Ti7Ge in #187; r2SCAN meta-GGA; crystallographic density Dx 5.08 g/cm^3; decomposition energy (negative if stable) 99 meV/atom; energy of cohesion 4.74 eV/atom; electronic DOS g(EF) 1.07 per eV per atom
ScBe4C2N in P21/m; HSE06 hybrid DFT; calculated VBM–CBM gap 1.0 eV